Calculated properties

Task: estimate the r2SCAN ΔSCF result for an O atom (neighbours Zn at 1.89 Å (which has 4 O), In at 2.05 Å (6 O), In at 2.12 Å (6 O)) in amorphous InGaZnO_x (In/Ga/Zn molar ratio 2/2/1) (defect-free, quenched sample 3) (remark: not checked against measurements; a learned potential made the glass).
Answer: O 1s core-level binding energy shift relative to the O average in the defect-free film -0.83 eV

Q: What does transition-state theory on optB88-vdW//r2SCAN+rVV10 give for MoOCl4 adsorbed on a full inhibitor layer of bis(dimethylamino)dimethylsilane (bound by SiMe2(NMe2)2 + H* → SiC4H12N* + C2H7N; 2.1 per nm²) on amorphous SiO2 surface with an OH density of 4.1 nm⁻² (1.45 nm² cell, gas at 10 Pa) (remark: not checked against measurements; one patch of a glass that a learned potential made; the adsorbed precursor is ionized, so this holds only at about one per cell; the slab has a lower form; with estimated vibrations)?
A: The log10 of the equilibrium fractional coverage by the intact molecule at 400 °C, ignoring reactions is -5.6.